Simulation summary

KAgCl3 in R-3c, started as R3c; r²SCAN; theoretical energy band gap: 0.0 eV
CoFe₂Ni₃Pt₂ in Pmmm, -1.5% axial strain in the [100] direction; GGA-PBEsol; theoretical energy band gap: 0.0 eV
Be3HgS4 in P-43m; r2SCAN-L; reciprocal of the direction-averaged inverse hole effective mass: 0.558 m_0
4H-GeC in P63mc, -4.5% uniaxial strain along [0001], other dimensions held; r2SCAN+D3(BJ)-ATM; reciprocal of the direction-averaged inverse hole effective mass: 0.387 m_0; strain energy: 39.08 meV/atom; axial stress under uniaxial loading (tensile positive): -24.21 GPa
Ge₅SiV₂W in P1, -3.6% axial strain in the [010] direction; vdW-DF2; electronic density of states near the Fermi level (within about 0.2 eV): 0.514 states/eV per atom
ordered Zr₀.₅Ti₀.₅O₂ in Pmmm, +2.4% axial strain in the [010] direction; GGA-PBEsol (remark: doubtful); electron effective mass m*: 1.00 m_0
Cu₃Ir₂Pt₂ in C2/m; vdW-DF (remark: doubtful: it includes the strain energy of another functional's geometry); formation energy from the elements: 0.1 eV/atom
AgBiNa₂S₄ in I4̄; PBE0; theoretical energy band gap: 2.0 eV
Lu6In2N in Fm-3m; r²SCAN; bulk modulus K: 71 GPa
C₃H₇SbO₂ in P1̄; HSE06+D3; theoretical energy band gap: 4.8 eV
Kr in Fm-3m, at 2 GPa; HSE06+BSE; imaginary refractive index (193 nm): 0.000
IrPtSi₂Sr₂ in P4̄m2, shear strain of +5.4% between the [100] and [001] directions; LDA; electronic density of states near the Fermi level (within about 0.2 eV): 0.333 states/eV per atom
AlLuMn in Imma; GGA-PBEsol; electronic density of states near the Fermi level (within about 0.2 eV): 0.939 states/eV per atom; maximum local spin moment: 2.310 Bohr magnetons
CoCr₃ in Pm3̄n, uniaxial ε_[001] = +1.6%, ε⊥ = 0; r²SCAN (remark: doubtful); orbital magnetic moment of the most magnetic element: 0.064 Bohr magnetons; strain energy: 4.387 meV/atom; axial stress under uniaxial loading (tensile positive): 7.689 GPa
HfZrIr2Co2Cd2 in P-4m2; MACE-MPA-0 (machine-learned potential); formation energy from the elements: -0.3 eV/atom
Ga₂GeMgN₄ in I4̄2m; MACE-MPA-0+D3(BJ) (machine-learned potential); atomic volume: 12 Å3/atom
C₂₆H₁₆O₂ in P2₁/c; HSE06+D3(BJ) (remark: doubtful: the cell isn't fully relaxed); theoretical minimum direct energy gap: 2.602 eV; reciprocal of the direction-averaged inverse hole effective mass: 1.927 m_0
C₄CoHgN₄Se₄ in I4̄, biaxial ε∥ = -1.6%, (001) plane; GGA-PBEsol (remark: doubtful: it relaxed to a cell whose proportions differ from the given one's by over 8%); reciprocal of the direction-averaged inverse hole effective mass: 1.546 m_0; maximum local spin moment: 2.246 Bohr magnetons; strain energy: 0.592 meV/atom; avg. in-plane stress (+ = tension): -0.252 GPa
In₂O₆SnSr in R3̄; SevenNet-0 (machine-learned potential); formation energy from the elements: -1.9 eV/atom
wurtzite TeZn in P6₃mc; Stillinger-Weber (force field); min. optical phonon freq. at Γ (imag. as negative): 58.59 1/cm
Ge₂Se₅Sn₄Te in P3m1; PET-OMat-S (machine-learned potential); atomic volume: 27 Å3/atom
CoCu₅ in C2/m, using the CoNi₅ cell parameters; GGA-PBEsol; net magnetization: 0.2 Bohr magnetons per atom
AuCoNi₂Pd₄ in P4mm; EAM (force field); atomic volume: 14 Å3/atom
ordered In₀.₇₅Al₀.₂₅As in R3̄m; HSE (remark: doubtful); electronic density of states near the Fermi level (within about 0.2 eV): 0.391 states/eV per atom